Calculated properties

tetragonal RaCuO2 [P42/mmc], ion: O, by: vacancy, directions: 3 by a search for hops corrected in HSE06 (with a learned potential, which alone relaxed some or all structures) (remark: here with no correction for the supercell's size) => migration barrier for O by vacancies in all three directions, by HSE06 0.38 eV
hexagonal Sc2Fe3Co [P63/mmc] by DFT-r2SCAN => density 6.02 g/cm³, energy above competing phases 22 meV/atom, cohesive energy 4.69 eV/atom, states at Fermi level 0.37 per eV per atom
rhombohedral Ba8La6H32Se [R-3] by r2SCAN+rVV10 => net moment 0.00 μB/atom
rhombohedral MgSi2C2 [R-3m] by DD-r2SCANH => excess of the least direct gap over the band gap by DD-r2SCANH 2.34 eV
monoclinic KNa3GeNb2TeO12 [C2/m] by DFT-PBEsol => shear modulus 78 GPa, Young's modulus 193 GPa
trigonal Mo36Se43 [P3] by DFT-r2SCAN => shear modulus 13 GPa, Young's modulus 36 GPa
triclinic V7SiO20 [P-1] by r2SCANh => largest atomic moment 0.47 μB, magnetisation 0.00 T, lead of parallel spins over the best other order -5 meV per magnetic atom
YNi3Al4O12 [Im-3] by DFT-r2SCAN => volume 8.9 Å³/atom
Ag13Cu10Te3I21 [Pmm2] by r2SCAN+rVV10 => volume 30.1 Å³/atom
tetragonal Gd5IrTe4 [I4/m], (310)-oriented surface by r2SCAN+rVV10 => surface energy 0.75 J/m2
monoclinic Ni7Ga2O10 [P21/m], (011)-oriented surface by r2SCAN+U (remark: may be polar) => surface energy 1.76 J/m2
TaWC2 [P63/mmc], dilute O solute by DFT-r2SCAN => heat of solution of O on C's site -2.50 eV, heat of solution of O on C's site at saturation 1.42 eV, change of volume by one atom of O on C's site 4.1 Å³
rhombohedral SrGaSbO [R3m] by r2SCAN+rVV10 => density 5.24 g/cm³, energy above competing phases -47 meV/atom, cohesive energy 4.33 eV/atom
trigonal BiAlWO6 [P31c] by DFT-r2SCAN => electronic permittivity by r2SCAN 5.07
hexagonal Ce2AsO2 [P63/mmc] by DFT-r2SCAN => shear modulus 57 GPa, Young's modulus 147 GPa
NaCa5GeAsO2 [Pmma] by DFT-r2SCAN => energy of formation -1.81 eV/atom
Al3BO6 [Pnma] by DFT-HSE06 => calculated band gap 7.62 eV
cubic Ti8W17Al7 [Fm-3m] by DFT-r2SCAN => net moment 0.00 μB/atom
monoclinic Co8(IO3F)(SO4)7 [Cm] by r2SCAN+U => volume 11.4 Å³/atom
tetragonal Mg24HgZn7O32 [P-42m] by DFT-r2SCAN => bulk modulus 170 GPa
rhombohedral Hf3Au2C2 [R-3m], (0001)-oriented surface by DFT-r2SCAN (remark: on (0001), next to Au) => barrier to splitting gaseous H2O in r2SCAN 1.25 eV, barrier to splitting adsorbed H2O in r2SCAN 1.52 eV, transition-state energy for splitting H2O in r2SCAN 1.25 eV
CsIr2B2 [Fddd] by r2SCAN+rVV10 => volume 16.4 Å³/atom
triclinic LaBi4CrV5W3O32 [P1] by DFT-HSE06 => calculated band gap 2.59 eV
monoclinic Cs2ZnGeS4 [C2] by the study of doping limits (r2SCAN, against HSE06's band edges) => p-type doping limit above the valence-band top 0.57 eV, n-type doping limit below the conduction-band bottom 0.97 eV
tetragonal Dy2O3 (dysprosium oxide) [P42/nmc] by DFT-r2SCAN => density 8.30 g/cm³, energy above competing phases 62 meV/atom; vs experiment: Dy2O3 (Ia-3): density 8.16 g/cm³
orthorhombic ScNi2P2 [Pnma] by DFT-r2SCAN => bulk modulus 150 GPa
perovskite PrTiO3, (100)-oriented surface by DFT-r2SCAN (remark: on (100), N next to Pr and Ti, H to O) => energy of NH3's fragments side by side in r2SCAN -1.20 eV
trigonal SrTh2SnBiSb [P3m1] by r2SCAN+rVV10 => net moment 0.00 μB/atom
rhombohedral BSe (boron monoselenide) [R-3m] by HSE06+D3 => energy of formation -0.24 eV/atom
monoclinic AgAl2O4 [P21/m] by DFT-r2SCAN => energy of formation -2.35 eV/atom
Ti7Nb2Si2C8 [P-3m1], rich: C by DFT-r2SCAN => surface energy of the lowest termination of the easiest face at the C-rich limit 1.65 J/m², work function of the lowest termination of the easiest face at the C-rich limit 5.19 eV
trigonal Hg2Ti4N3 [P-3m1] by DFT-r2SCAN => energy of formation -1.34 eV/atom